First-principles data

BaZn2Sb2 (P-3m1), treated as non-magnetic / DFT (r2SCAN) / density 5.84 g/cm³ / cohesive energy 2.64 eV/atom / states at Fermi level 0.02 per eV per atom
MnVO3 (Cc) / DFT (r2SCAN) / density 5.07 g/cm³ / cohesive energy 5.64 eV/atom
Fe5Co2Si (Fm-3m) / DFT (r2SCAN) / density 7.80 g/cm³ / energy above competing phases 35 meV/atom / cohesive energy 4.88 eV/atom / states at Fermi level 0.34 per eV per atom
RbYTe2 (P6_3/mmc) / DFT (PBE) / density 4.70 g/cm³ / energy above competing phases -104 meV/atom / cohesive energy 3.86 eV/atom
Li10Mn8Ni9Ge9 (I-4m2) / DFT (r2SCAN) / density 6.26 g/cm³ / energy above competing phases 74 meV/atom / cohesive energy 3.57 eV/atom / states at Fermi level 0.28 per eV per atom
Ba2LaNbO6 (C2/m) / DFT (PBEsol) / density 6.32 g/cm³
La3RuO4N2 (Pc) / DFT (r2SCAN) / density 6.75 g/cm³ / energy above competing phases 349 meV/atom / cohesive energy 6.12 eV/atom
Ti3Sn (Cmcm), treated as non-magnetic / DFT (PBE) / density 6.02 g/cm³ / cohesive energy 5.05 eV/atom / states at Fermi level 0.81 per eV per atom; vs measured: Ti3Sn (P63/mmc): density 6 g/cm³